Computed values

Bi$_{4}$Si$_{3}$O$_{12}$(100) (I-43d) contacted by Al(100) (Fm-3m)
functional: r²SCAN+rVV10 with HSE06 band edges
remark: this method failed a lab check: a barrier's change between two metals on one substrate
Schottky barrier Φ$_{n}$: 2.04 eV
Schottky barrier Φ$_{p}$: 2.79 eV

In$_{2}$Ge$_{2}$O$_{7}$(110) (C2/m) contacted by TiAl$_{3}$(112) (I4/mmm)
functional: r²SCAN+rVV10 with HSE06 band edges
remark: this method failed a lab check: a barrier's change between two metals on one substrate
Schottky barrier Φ$_{n}$: -0.290 eV
Schottky barrier Φ$_{p}$: 4.17 eV

ZrSi on top of CdS(0001)
functional: r2SCAN
specific interface energy γ$_{i}$: -0.473 J m⁻²

ScGe(010) (Cmcm)/ScSi(010) (Cmcm) interface, fit 3
functional: r²SCAN+rVV10
work per unit area to separate the interface into two free surfaces: 2.65 J m⁻²
minimum interfacial distance: 2.73 Å
work function difference (ScGe minus ScSi): 0.149 eV

Fdd2 Au2O3(100) on R-3m YOF(0001)
functional: r²SCAN+rVV10 with HSE06 band edges
valence band offset of Au$_{2}$O$_{3}$ with respect to YOF: 0.0915 eV
conduction band offset of Au$_{2}$O$_{3}$ with respect to YOF: -4.07 eV

PdSe(001) (P4$_{2}$/mbc) contacted by ScAs(100) (Fm-3m)
functional: r²SCAN+rVV10 with HSE06 band edges
remark: this method failed a lab check: a barrier's change between two metals on one substrate
Schottky barrier Φ$_{n}$: 0.252 eV
Schottky barrier Φ$_{p}$: 0.656 eV

I-42m Cu2ZnSiTe4(103) on I-42d CuInSe2(103), fit 2
functional: r²SCAN+rVV10
work per unit area to separate the interface into two free surfaces: 1.29 J m⁻²
minimum interfacial distance: 2.37 Å
interface dipole potential: -0.607 eV

WSe2 on GaS
functional: r²SCAN+rVV10
binding energy between the layers: 14.9 meV/Å²
interlayer distance: 3.53 Å
interface dipole energy: 0.0216 eV

ZnSe$_{2}$(100) (Pa-3) deposited on Ca$_{2}$PI(10-14) (R-3m)
functional: r²SCAN+rVV10 with HSE06 band edges
valence band offset of ZnSe$_{2}$ with respect to Ca$_{2}$PI: 0.404 eV
conduction band offset of ZnSe$_{2}$ with respect to Ca$_{2}$PI: -0.268 eV

InGaO$_{3}$(0001) (P6$_{3}$/mmc)/SrTe(100) (Fm-3m) interface, fit 2
functional: r²SCAN+rVV10
work per unit area to separate the interface into two free surfaces: 0.502 J m⁻²
minimum interfacial distance: 2.51 Å
interface dipole potential: 1.48 eV

Fe$_{3}$O$_{4}$(111) (Fd-3m)/In(101) (I4/mmm) interface
functional: r²SCAN+rVV10
work per unit area to separate the interface into two free surfaces: 1.39 J m⁻²
minimum interfacial distance: 2.24 Å
work function difference (Fe$_{3}$O$_{4}$ minus In): 0.724 eV

CsF(100) (Fm-3m)/PbS(100) (Fm-3m) interface
functional: r²SCAN+rVV10
work per unit area to separate the interface into two free surfaces: 0.400 J m⁻²
minimum interfacial distance: 3.01 Å
interface dipole potential: -1.55 eV